Calculated properties

chlorine transfer from adsorbed Ta(NH)Cl5 to the N-terminated ε-TaN(10-11) surface to form adsorbed Ta(NH)Cl4 by r2SCAN+rVV10//rev-vdW-DF2 (remark: the same calculation in rev-vdW-DF2 missed its lab check) → intrinsic activation energy of the surface step, from the adsorbed reactant 0.04 eV
reaction Ru(EtCp)2* → Ru(cyclo[C(CHCH3)CHCHCHCH])(EtCp)* + H* on Ru(0001) precovered with 1.3 (EtCp) per nm², supercell area of 1.59 nm² by r2SCAN+rVV10//rev-vdW-DF2 (remark: the same calculation in rev-vdW-DF2 missed its lab check on clean surfaces' barriers) → intrinsic activation energy of the surface step, from the adsorbed reactant 0.51 eV, transition-state destabilization relative to the clean surface, both energies referenced to the gas (positive = less stable) 0.54 eV
SiHI* → SiH* + I* on Ni/Si-terminated NiSi(111) by RPBE//rev-vdW-DF2 → intrinsic activation energy of the surface step, from the adsorbed reactant 0.46 eV
H-transfer step from adsorbed CH3C(O)NCH to the Rh(111) surface, CH3C(O)NCH* → CH3C(O)NC* + H* by r2SCAN+rVV10//rev-vdW-DF2 (remark: the same calculation in rev-vdW-DF2 missed its lab check; the saddle has no imaginary mode on a rigid slab; the slab's lower magnetic state isn't used) → intrinsic activation energy of the surface step, from the adsorbed reactant 0.50 eV
H-transfer step from adsorbed CHNC(CH3)NC to the Co(0001) surface, CHNC(CH3)NC* → CNC(CH3)NC* + H* by optB88-vdW//rev-vdW-DF2 (remark: the same calculation in rev-vdW-DF2 missed its lab check) → intrinsic activation energy of the surface step, from the adsorbed reactant 0.27 eV
CH3CCH* → CH3CC* + H* on Al/Rh-terminated RhAl(110) by rev-vdW-DF2 (remark: this method missed its lab check) → intrinsic activation energy of the surface step, from the adsorbed reactant 1.35 eV, E_TS relative to the gas-phase reactant -0.97 eV
detachment of CO from surface-bound Ir(CO), with both CO and Ir staying adsorbed, on Ir(111) by r2SCAN+rVV10//rev-vdW-DF2 (remark: the same calculation in rev-vdW-DF2 missed its lab check) → intrinsic activation energy of the surface step, from the adsorbed reactant 0.45 eV
reaction iPr-amd* → CH3CH(CH3)NC(CH3)NC(CH3)CH3* + H* on Ni-terminated δ-Ni2Si(100) (axes b < a < c), iPr-amd: N,N'-diisopropylacetamidinate by rev-vdW-DF2 (remark: this method missed its lab check) → intrinsic activation energy of the surface step, from the adsorbed reactant 0.95 eV